(101) face of α-cristobalite (SiO2) bearing 4.9 single silanols (≡Si–OH) per square nanometre, reaction O-Hf(C5H5)(NMe2)2* + O → O-HfO(C5H5)(NMe2)* + NMe2 (ligand's substitution by a radical; following O-H* + HfCp(NMe2)3 → O-Hf(C5H5)(NMe2)2* + HNMe2; the grafted Hf is bonded to one O of the surface), 1.63 nm² cell by r2SCAN+rVV10 => product bond length r(Hf–O) for the newly formed bond 1.84 Å
amorphous-phase InGaZnO4, O atom (bonded to 3 In and 1 Zn; 3.73 Å from the defect) at interstitial H (charge +1; as a hydroxyl; nearest metals Zn at 2.6 Å, In at 2.6 Å, Ga at 2.6 Å, In at 2.7 Å and Zn at 2.8 Å) by r²SCAN (remark: such values missed their lab check; a learned potential made the glass; includes a lasting rearrangement of the glass) => ¹⁷O quadrupole coupling constant (C_Q) 1.51 MHz, electric field gradient asymmetry parameter 0.36
gas-phase ion-pair formation e⁻ + SbH(iPr)2 → Sb(iPr)2⁺ + H⁻ + e⁻ by PBE0-D3(BJ)//ωB97X-D3(BJ) (remark: not checked against measurements) => thermochemical threshold at 0 K 9.18 eV
amorphous In2O3, O atom (bonded to 3 In; 3.36 Å from the defect) at interstitial H (charge -1; as H on metal; nearest metals In at 1.9 Å, In at 2.0 Å, In at 2.8 Å, In at 3.3 Å and In at 3.6 Å) by r²SCAN (remark: such values missed their lab check; a learned potential made the glass; usually not the lowest form at this charge) => ¹⁷O quadrupole coupling constant (C_Q) 5.81 MHz, electric field gradient asymmetry parameter 0.43